{"formula": "TaSnSSe3", "sg": "No. 6", "case": "two-dimensional crystal, 4 ML", "xc": "r2SCAN+rVV10", "calculated Eg [eV]": 0.00}
{"formula": "(11-20)-oriented VNbCSn surface", "sg": "No. 187", "case": "7.9 Å thick", "xc": "HSE12", "calculated Eg [eV]": 0.00}
{"formula": "Ga2SeS", "sg": "No. 164", "case": "two-dimensional crystal, 1-layer slab", "xc": "HSE06@PBE", "calculated Eg [eV]": 3.12}
{"formula": "(100)-oriented SrAu2SnS4 surface", "sg": "No. 23", "case": "9.7 Å thick", "xc": "vdW-DF2", "calculated Eg [eV]": 1.41}
{"formula": "(110)-oriented Ti2VFe surface", "sg": "No. 123", "case": "6.2 Å thick", "xc": "DFT-PBEsol", "remark": "doubtful", "calculated Eg [eV]": 0.00}
{"formula": "(100)-oriented Cu2SnS3 surface", "sg": "No. 36", "case": "17.0 Å thick", "xc": "MS1", "calculated Eg [eV]": 0.26}
{"formula": "CsKNa2Se2", "sg": "No. 99", "xc": "optB88-vdW", "calculated Eg [eV]": 1.96}
{"formula": "Hf2Ni2GaBi", "sg": "No. 122", "xc": "hybrid DFT (HSE06)", "remark": "doubtful", "calculated Eg [eV]": 0.50}
{"formula": "(100)-oriented In2AlAs2Sb surface", "sg": "No. 119", "case": "8.6 Å thick", "xc": "DFT-PBEsol", "calculated Eg [eV]": 0.68}
{"formula": "Co2NiTe6", "sg": "No. 162", "xc": "hybrid DFT (HSE06)", "calculated Eg [eV]": 0.00}
{"formula": "Ag2GeSiS4", "sg": "No. 31", "xc": "DFT-PBEsol", "calculated Eg [eV]": 1.48}
{"formula": "ThC", "case": "(001)-oriented slab, approx. thickness 8 Å, Y instead of the outermost Th", "xc": "HSE12s+SOC", "calculated Eg [eV]": 0.00}
{"formula": "Mg2ZnS2Se", "sg": "Cmc21", "case": "(110) surface, 12.0 Å film", "xc": "hybrid DFT (HSE06)", "calculated Eg [eV]": 3.96}
{"formula": "MgAg2Cu", "sg": "No. 69", "xc": "hybrid DFT (HSE06)", "calculated Eg [eV]": 0.00}
{"formula": "(110)-oriented W3MoCr2 surface", "sg": "No. 123", "case": "8.6 Å thick", "xc": "hybrid DFT (HSE06)", "calculated Eg [eV]": 0.00}
{"formula": "(010)-oriented In4AsSb3 surface", "sg": "No. 12", "case": "8.3 Å thick", "xc": "hybrid DFT (HSE06)", "calculated Eg [eV]": 0.00}
{"formula": "BiSb2GaSe6", "sg": "No. 8", "case": "two-dimensional crystal, 1-layer slab", "xc": "BEEF-vdW", "calculated Eg [eV]": 0.61}
{"formula": "Pt4In", "case": "(100)-oriented slab, ~9 Å thick ({310} of the parent cubic lattice), outermost Pt replaced by Ir", "xc": "DFT-PBEsol", "calculated Eg [eV]": 0.00}
{"formula": "(010)-oriented TlInF3 surface", "sg": "No. 12", "case": "4.4 Å thick", "xc": "hybrid DFT (HSE06)", "calculated Eg [eV]": 4.27}
{"formula": "(110)-oriented Y5PdAl4 surface", "sg": "No. 123", "case": "10.0 Å thick", "xc": "DFT (r2SCAN)", "calculated Eg [eV]": 0.00}
{"formula": "BaSrPtSi", "case": "(11-20)-oriented slab, about 11 Å thick, orientation given in the ordered crystal's axes, with potassium in place of the outermost barium", "xc": "hybrid DFT (HSE06)", "calculated Eg [eV]": 0.00}
{"formula": "SrLaAuGe", "sg": "No. 216", "xc": "hybrid DFT (HSE06)", "calculated Eg [eV]": 0.00}
{"formula": "CoNi2Sn4", "sg": "C2/m", "xc": "WC", "calculated Eg [eV]": 0.00}
{"formula": "Y3FeAg", "sg": "No. 11", "xc": "hybrid DFT (HSE06)", "calculated Eg [eV]": 0.00}